Computed values

Y$_{4}$Fe$_{3}$PdO$_{12}$ (P2$_{1}$/c) | r2SCAN | net magnetization 0.00 μ_B/atom
BaB$_{6}$O$_{10}$ (P2$_{1}$) | r2SCAN | net magnetization 0.00 μ_B/atom
Y$_{2}$SnSe$_{5}$ (I4/mmm) | r2SCAN+rVV10 | net magnetization 0.00 μ_B/atom
Ra$_{4}$CuO$_{5}$ (I4/m) | r2SCAN+rVV10 | net magnetization 0.00 μ_B/atom
Na$_{6}$Ni$_{3}$Sn$_{7}$O$_{20}$ (P-1) | r2SCANh | net magnetization 0.06 μ_B/atom
K$_{2}$SnF$_{6}$ (P2$_{1}$/c) | r2SCAN | net magnetization 0.00 μ_B/atom
LiUO$_{3}$ (Cmcm) | r2SCAN | net magnetization 0.00 μ_B/atom
SrMn$_{2}$O$_{4}$ (Ama2) | r2SCAN+rVV10 | net magnetization 0.00 μ_B/atom
1T-Ta2CS2 (P-3m1) | PBE | net magnetization 0.00 μ_B/atom
NaPd$_{2}$O$_{4}$ (R-3m) | r2SCAN (remark: the magnetic order is undecided) | net magnetization 0.14 μ_B/atom
MgVO3 (Cmcm) | r2SCAN+rVV10 | net magnetization 0.00 μ_B/atom
Ag$_{3}$SO$_{4}$ (P-3) | r2SCAN+D4 | net magnetization 0.00 μ_B/atom
Na$_{2}$CuV$_{2}$F$_{14}$ (P-1) | r2SCAN+U+rVV10 | net magnetization 0.00 μ_B/atom
K3AuSe2 (R-3c) | r2SCAN | net magnetization 0.00 μ_B/atom
Th2N2Te (I4/mmm) | HSE06 | net magnetization 0.00 μ_B/atom
CsCoI$_{4}$ (P-1) | r2SCAN+U+rVV10 | net magnetization 0.00 μ_B/atom
Zr3Ni2S2 (I4/mmm) | r2SCAN | net magnetization 0.00 μ_B/atom
Rb$_{3}$CuC$_{4}$ (I4/mmm) | HSE06 | net magnetization 0.00 μ_B/atom
VO (C2/m) | HSE06 | net magnetization 0.00 μ_B/atom
EuSO$_{4}$ (P2$_{1}$/m) | r2SCAN+rVV10 | net magnetization 1.17 μ_B/atom
CsRhCl$_{3}$ (Pm-3m) | r2SCAN+rVV10 | net magnetization 0.00 μ_B/atom
LaRhSi (P2$_{1}$3) | PBE | net magnetization 0.00 μ_B/atom
MgTa$_{2}$S$_{6}$ (C2/m) | r2SCAN | net magnetization 0.00 μ_B/atom
NaFe$_{2}$Cl$_{7}$ (P2$_{1}$) | PBE | net magnetization 0.00 μ_B/atom